Calculated properties

crystal	symmetry	case	functional	remark	result
InGa3AlP5	Cm	(010) surface, 5.9 Å film	DFT-r2SCAN	-	theoretical smallest direct gap 1.039 eV
Mg2Sc2MnS6	-	(110) slab, film thickness ~10 Å, plane indexed on the ordered lattice, Te replacing the outermost S atoms	DFT-HSE06	-	electron affinity 4.0 eV
Pd3Cu13	#38	neutral Pd on the Cu site (site 6 of 7), 32-atom simulation cell, Pd-rich chemical potentials	r2SCAN+D3(BJ)	-	defect formation energy -0.1 eV
Y3RhPd2In2Sn	Cm	neutral Y vacancy (site 2 of 2), 27-atom cell, from the pure elements	DFT-r2SCAN	-	defect formation energy 3.4 eV
Hg3ZnSe2Te2	#6	S-on-Te substitution (next to 4 Hg), substitution level 1/8	DFT-PBEsol	-	substitution energy -0.4 eV
YCu3Al2	P6/mmm	neutral Al vacancy, 54-atom cell	mBEEF	-	density of states within about 0.4 eV of the Fermi level 0.442 states/eV per atom
Sc4Cu4PO7	#187	pair in the middle configuration	DFT-HSE06	doubtful: the cells may be in different spin or electronic states, so their differences needn't come from the stated change	theoretical widest gap near the Fermi level 2.221 eV; theoretical gap between filled and empty levels 0.000 eV; net spin moment of the cell 0.500 μB; largest spin moment on one atom 0.078 μB
NiI3	#148	-	r2SCAN+D3(BJ)	doubtful: the cells may differ in a second way, such as a distortion that only some of them made, so their differences needn't come from the stated change	density of states within about 0.2 eV of the Fermi level 0.855 states/eV per atom
SiAsS	-	neutral As vacancy in a sheet, cell size N_atoms = 36	DFT-HSE06	-	height between the outermost atoms 3.227 Å; mean outward shift of the defect site's first shell of neighbours -0.314 Å; largest shift of a host atom 0.871 Å
Ni2CuIn (100) surface	#119	7.5 Å thick layer	DFT-r2SCAN	doubtful	density of states within about 0.2 eV of the Fermi level 0.784 states/eV per atom
ZrTiTa3Si4	#4	-	DFT-r2SCAN	-	energy of formation -0.8 eV/atom
InAuCuBi	P3m1	-	DFT-r2SCAN	-	density of states within about 0.4 eV of the Fermi level 0.353 states/eV per atom
SrPtAu11	P-1	neutral H interstitial, 26-atom cell, from the pure elements	DFT-r2SCAN	-	defect formation energy 0.4 eV
CoNiSi (001) surface	#62	14.0 Å thick layer	HISS	doubtful: it includes the strain energy of another functional's geometry	surface energy 2.3 J/m2
ScZrRuIn (110) surface	#99	4.5 Å thick layer	r2SCAN+SOC	-	work function 3.9 eV
Mo4S7Te	#156	neutral Mo vacancy (site 3 of 4), vs. pure elements, 36 atoms/cell	HSE06+D3(BJ)	doubtful: it includes the strain energy of another functional's geometry	defect formation energy 7.1 eV